r2SCAN+rVV10 on a learned potential's paths gives Mg migration by the interstitial mechanism in MgZnSe2 (space group P-4m2) (charge: 2, path: the easiest that leads in all three directions) a migration barrier in all three directions of 0.85 eV.
hybrid DFT (HSE06) gives the In-Ga pair (In_Cd–Ga_Cd) in zinc-blende cadmium telluride a transition level above valence band (+2/0) of 1.35 eV and a transition level below conduction band (+2/0) of 0.16 eV.
DFT (r2SCAN) gives the (110) surface plane of melilite-type Ba2ZnGe2OS6 (a half layer of Zn termination above 2 S, from the bulk band edges) an ionization energy of 6.0 eV.
PBE0 predicts that the Li-vacancy pair (Li_i–V_Si) in alpha-quartz silicon dioxide (space group P3221) (remark: the host may rearrange around v_Si–Li_i(0)) has a binding energy (positive if they attract) (v_Si(-1) + Li_i(+1) → v_Si–Li_i(0)) of 2.38 eV.
hybrid DFT (HSE06) predicts that the (11-1) surface plane of LiSr2Al(CN2)4 (space group C2/c) (LiAl termination above 3 N, from the bulk band edges) has an electron affinity of 2.3 eV.
r2SCAN+U gives the (100) surface plane of GeVO4 (space group I41md) (O termination above GeVO2, from the bulk band edges) an electron affinity of 5.4 eV.
r2SCAN with HSE06 band edges predicts that a S-on-Zn antisite in 15R-zinc(II) sulfide (lattice site 3a (0 0 0), growth environment most favourable for its incorporation) has a formation energy with Fermi level in mid gap of 2.40 eV.
hybrid DFT (HSE06) predicts that interstitial Ga in Sr5Ga6O14 (space group P21/c) has a transition level above valence band (+3/+1) of 2.76 eV and a transition level below conduction band (+3/+1) of 2.00 eV.